* t-Hf0.5Zr0.5O2:Sm (P42/nmc) with 18.8% Sm on the cation sublattice and 4.69% charge-compensating V_O on the O sublattice, stress-free, Hf13Zr13Sm6O61 SQS supercell, one configuration: DFT-r2SCAN (remark: the same calculation in r2SCAN+rVV10 missed its lab check; the polar phase is strongly distorted; a more distorted form of the stress-free polar phase is lower; the tetragonal cell is distorted, and is tetragonal only on average; nearer to cubic than to tetragonal) energy relative to the polar Pca21 phase -85.4 meV per formula unit
* a-SiO2 with a surface OH coverage of 4.1 per nm², bis(tert-butylimido)bis(dimethylamido)molybdenum adsorbed on a full inhibitor layer of trimethoxy(propyl)silane (bound by Si(nPr)(OMe)3 + H* → SiC5H13O2* + CH4O; 2.8 per nm²), in-plane cell area 1.45 nm²: transition-state theory on r2SCAN+rVV10 (remark: not checked against measurements; one patch of a glass that a learned potential made; the slab has a lower form; with estimated vibrations) Arrhenius activation energy of molecular desorption (250 °C) 0.71 eV, log10 of the prefactor of molecular desorption in s⁻¹ (250 °C) 19.7, log10 of the rate constant of molecular desorption in s⁻¹ (150 °C) 11.3, log10 of the rate constant of molecular desorption in s⁻¹ (250 °C) 12.9
* Si (space group Fd-3m), ordered alloy with germanium at a site fraction x = 1/32 on the silicon sublattice, charge-neutral Si31Ge cell with I-43m symmetry, sheared on the (111) plane in the [11-2] direction, remaining stresses relaxed to zero: DFT-PBEsol (remark: not checked against measurements; earlier instabilities weren't tested) ideal shear strength (first peak of the true stress) 6.64 GPa, engineering shear strain at the peak stress 28 %, change in the ideal shear strength from the pure host's -1.0 %
* gaseous SbO2Cl⁺, doublet, cation of: chlorodioxoantimony: ωB97X-D3(BJ) shortest Sb-O distance (center to ligand) 1.764 Å, longest Sb-O distance (center to ligand) 1.917 Å, Sb-Cl distance 2.208 Å, smallest Cl-Sb-O angle 102 degrees, largest Cl-Sb-O angle 132 degrees, O-Sb-O angle 126 degrees